First-principles data

With PBEsol on r2SCAN geometries, we obtain for Re substituting for Cu in amorphous Cu50Zr50 (unweighted average over sites) (remark: not checked against measurements; a learned potential made the glass) a substitution energy (against bulk Re and bulk Cu) of 0.35 eV.

With DFT-r2SCAN, we obtain for Si_W at the (211) twin boundary in C11b WSi2 (substituting on the most open W site, one antisite atom per 0.85 nm²) (remark: not checked against measurements) a segregation energy from a substitutional site in bulk WSi2 (negative if bound) of -1.65 eV.